We ran r2SCAN, with faces that a learned potential relaxed and DFT didn't on perovskite gadolinium nickelate [Pnma] (face: (1 0 1)) and found that its formation energy of a 5 nm nanoparticle from MLIP-relaxed slabs (no DFT relaxation) is -2.316 eV per atom.

We ran r2SCAN, with faces that a learned potential relaxed and DFT didn't on trigonal CdIr2O6 [P-31m] (face: (0 0 1)) and found that its formation energy of a 5 nm nanoparticle from MLIP-relaxed slabs (no DFT relaxation) is -0.781 eV per atom.

When monoclinic Sb3Te2Se2 [C2/m] is calculated with r2SCAN+rVV10, with faces that a learned potential relaxed and DFT didn't, the formation energy of a 5 nm nanoparticle from MLIP-relaxed slabs (no DFT relaxation) is -0.050 eV per atom.

We ran r2SCAN, with faces that a learned potential relaxed and DFT didn't on rhombohedral Sr6La2Al5Ta3O24 [R-3m] and found that its formation energy of a 5 nm nanoparticle from MLIP-relaxed slabs (no DFT relaxation) is -3.266 eV per atom.

We ran r2SCAN+rVV10, with faces that a learned potential relaxed and DFT didn't on AgNbO3 [Cmcm] (face: (1 3 1)) and found that its formation energy of a 5 nm nanoparticle from MLIP-relaxed slabs (no DFT relaxation) is -2.010 eV per atom.

When orthorhombic CaCuVO4(OH) [P212121] is calculated with r2SCAN, with faces that a learned potential relaxed and DFT didn't, the formation energy of a 5 nm nanoparticle from MLIP-relaxed slabs (no DFT relaxation) is -2.126 eV per atom.

When monoclinic Pd5S2 [C2/c] is calculated with r2SCAN+rVV10, with faces that a learned potential relaxed and DFT didn't, the formation energy of a 5 nm nanoparticle from MLIP-relaxed slabs (no DFT relaxation) is -0.117 eV per atom.

When rhombohedral Ba3(AsO4)2 (barium arsenate) [R-3m] is calculated with r2SCAN+rVV10, with faces that a learned potential relaxed and DFT didn't, the formation energy of a 5 nm nanoparticle from MLIP-relaxed slabs (no DFT relaxation) is -2.496 eV per atom.